PET-MAD-S 1.6 (machine-learned potential) predicts that tetragonal BaSr2Nb3O9 (P4/mmm) ((001)-plane biaxial strain: -2.25%, cell clamped out of plane) has an elastic strain energy of 19.79 meV/atom and a direction-averaged in-plane stress σ_ip (positive for tension) of -11.26 GPa.

DFT-PBE predicts that monoclinic ordered Na0.25Li1.75O (Cm) (+1% isotropic strain within the (010) plane) has an elastic strain energy of 0.746 meV/atom and a direction-averaged in-plane stress σ_ip (positive for tension) of 1.250 GPa.

DFT-PBE predicts that monoclinic BaSrTi2O6 (Cm) (-3% isotropic strain within the (001) plane) has an elastic strain energy of 8.428 meV/atom and a direction-averaged in-plane stress σ_ip (positive for tension) of -4.218 GPa.

PET-OMAD-S (machine-learned potential) gives an ultrathin sheet of SnZrSe2Te2 (ε_biax = +2.4% in plane) an elastic strain energy of 8.672 meV/atom and an average in-plane stress (tensile positive) of 1.246 N/m.

PET-MAD-S 1.6+D3(BJ) (machine-learned potential) gives rhombohedral B6O (R-3m) (ε_[1-100] = -1.6%, uniaxial) an elastic strain energy of 2.852 meV/atom and a uniaxial stress (+ tensile, − compressive) of -8.177 GPa.

DFT-PBEsol gives CoNiGeSi (P21) (+2% biaxial strain in the (001) plane, other dimensions held) (remark: doubtful) an elastic strain energy of 11.30 meV/atom.

PW91 gives hexagonal Sc2Zn2CP2 (P-6m2) (-2.4% isotropic strain within the (0001) plane) (remark: doubtful: it includes the strain energy of another functional's geometry) an elastic strain energy of 13.46 meV/atom.

EAM (force field) gives TaMo (Cmmm) (+3.6% shear strain between [100] and [010]) an elastic strain energy of 7.102 meV/atom and a shear stress of 3.808 GPa.

PET-OMat-S+D3(BJ) (machine-learned potential) predicts that monoclinic K2Li3GaO4 (P2_1/c) (-0.8% isotropic strain within the (001) plane) has an elastic strain energy of 0.631 meV/atom and a direction-averaged in-plane stress σ_ip (positive for tension) of -1.050 GPa.

SevenNet-l3i5 (machine-learned potential) predicts that IrCu7 (P4/mmm) (-1.5% uniaxial strain along [110]) has an elastic strain energy of 1.199 meV/atom and a uniaxial stress (+ tensile, − compressive) of -2.162 GPa.

DFT-PBEsol predicts that tetragonal Si5C3Ge2 (I-4m2) (ε_[001] = +3.6%, uniaxial) (remark: doubtful) has an elastic strain energy of 9.088 meV/atom.

EAM (force field) gives tetragonal FeCo2Ni (P4/mmm) (+1% isotropic strain within the (100) plane) an elastic strain energy of 0.646 meV/atom and a direction-averaged in-plane stress σ_ip (positive for tension) of 0.951 GPa.

PBE+D3(BJ) predicts that rhombohedral In2SbBi (R3m) (-1.6% isotropic strain within the (0001) plane) has an elastic strain energy of 4.648 meV/atom and a direction-averaged in-plane stress σ_ip (positive for tension) of -1.275 GPa.

PET-MAD-S 1.6 (machine-learned potential) gives trigonal Ru7Rh3 (P3m1) ((10-10)-plane biaxial strain: +3%, cell clamped out of plane) an elastic strain energy of 44.74 meV/atom and a direction-averaged in-plane stress σ_ip (positive for tension) of 16.66 GPa.

DFT-PBE gives rhombohedral ordered Sn0.125Si0.875C (R3m) (-1% isotropic strain within the (0001) plane) an elastic strain energy of 3.766 meV/atom and a direction-averaged in-plane stress σ_ip (positive for tension) of -5.407 GPa.

DFT (r2SCAN) gives Cu2S (P43212) (-1% uniaxial strain along [110]) an elastic strain energy of 0.328 meV/atom and a uniaxial stress (+ tensile, − compressive) of -0.719 GPa.

EAM (force field) predicts that Co2AgCu2 (R-3m) (+1.2% biaxial strain in the (0001) plane) has an elastic strain energy of 2.485 meV/atom and a direction-averaged in-plane stress σ_ip (positive for tension) of 2.503 GPa.

DFT-PBE gives CuPt-ordered In2PAs (R3m) (-1.5% biaxial strain in the (0001) plane) an elastic strain energy of 5.249 meV/atom and a direction-averaged in-plane stress σ_ip (positive for tension) of -1.858 GPa.

PET-OMAD-S (machine-learned potential) gives orthorhombic MgNi2AgGe2 (Pmn2_1) (sheared by +1.12% between the [100] and [010] axes) an elastic strain energy of 0.052 meV/atom and a shear stress of 0.102 GPa.

DFT (LDA) gives rhombohedral SnGe4S2Se3 (R3m) (+1% isotropic strain within the (10-10) plane) an elastic strain energy of 1.064 meV/atom and a direction-averaged in-plane stress σ_ip (positive for tension) of 0.887 GPa.

SevenNet-0 (machine-learned potential) gives tetragonal BaMnAu2 (P4/mmm) (+0.5% isotropic strain within the (110) plane) an elastic strain energy of 0.216 meV/atom and a direction-averaged in-plane stress σ_ip (positive for tension) of 0.284 GPa.

SevenNet-0 (machine-learned potential) gives cubic CaMgFeH6 (F-43m) ((110)-plane biaxial strain: +1.5%, cell clamped out of plane) an elastic strain energy of 0.372 meV/atom and a direction-averaged in-plane stress σ_ip (positive for tension) of 1.641 GPa.

PET-OMAD-S (machine-learned potential) gives cubic BaTiO3 (Pm-3m) (+3% isotropic strain within the (001) plane) an elastic strain energy of 21.18 meV/atom and a direction-averaged in-plane stress σ_ip (positive for tension) of 8.581 GPa.

GFN1-xTB (tight binding) gives ZrTi3V2N6 (Pmm2) (-0.8% biaxial strain in the (001) plane) an elastic strain energy of 1.402 meV/atom and a direction-averaged in-plane stress σ_ip (positive for tension) of -3.905 GPa.